formula  space group  system  theory  remark  result
SnSr4Te5  I4/mmm, #139  +0.75% [001] uniaxial strain  DFT-r2SCAN  -  cell parameter a 4.693 Å; cell length c 33.57 Å; density ρ 4.973 g cm⁻³; mean nearest-neighbor separation 3.306 Å; shortest center-to-vertex distance in the Sn coordination polyhedron 3.282 Å; maximum distance from Sn to its first-shell neighbors 3.319 Å
Sn4Co2Pd  R-3m, #166  -  DFT-r2SCAN  -  average volume per atom 18.8 Å³/atom
Cd3Te2Cl2  I213, #199  lattice fixed to that of Hg3Te2Cl2  DFT-PBEsol  -  lowest zone-center optical phonon frequency (negative if imaginary) 22.54 cm-1; direction-averaged optical dielectric constant 6.480; zero-frequency electronic refractive index (directional average) 2.546; birefringence (n_e − n_o) 0.000
Hf2LaBaO6  P4/mmm, #123  -  DFT-PBEsol  -  near-Fermi-level density of states (DOS, window half-width ≈ 0.2 eV) 0.420 states/eV per atom; isotropic shear modulus μ (Hill approximation) 53.92 GPa; Young's modulus (Voigt–Reuss–Hill average) 146.7 GPa; c11 331.9 GPa; c12 97.33 GPa; c13 91.42 GPa
Sn3NiBa  I4mm, #107  lattice fixed to that of SrNiSn3  DFT-PBEsol  -  near-Fermi-level density of states (DOS, window half-width ≈ 0.2 eV) 0.343 states/eV per atom; Drude ħω_p (rms average over x, y and z) 4.206 eV; ħω_p,ab 4.468 eV; ħω_p,c 3.624 eV; ρ × λ (directional average) 18.92 10⁻¹⁶ Ω m²; ρ_0λ within the basal plane 16.99 10⁻¹⁶ Ω m²
SrPtAl  P-62m  -  PET-OMAD-S (machine-learned potential)  without LO-TO splitting  highest Γ-point phonon frequency 314 cm-1
Pb2AlTaO6  Pmm2  -  DFT (LDA)  -  calculated E_g^dir 1.397 eV
HgCu2GeSSe3  Cm, #8  -  CAM-B3LYP  -  calculated band-gap energy 3.15 eV
ordered Rb0.75K0.25H  Pm-3m, #221  -  DFT-PBEsol  -  ν_H 0.205; longitudinal sound velocity v_l (polycrystalline) 3.211 km s⁻¹; S-wave velocity of the polycrystalline material 1.957 km s⁻¹; elastic Debye temperature θ_D 219.7 K
Al2AuAgSe4  I-4, #82  -  HISS  -  calculated band-gap energy 2.19 eV
Cu2LaBaSb2  P-3m1, #164  -  DFT-PBEsol  -  formation energy per atom -0.76 eV per atom
BSe (boron monoselenide)  R-3m, #166  (0001) plane strained biaxially by -0.8%  DFT (LDA)  -  energy difference ΔE with respect to the unstrained lattice 1.976 meV/atom; average in-plane stress (tensile positive) -2.419 GPa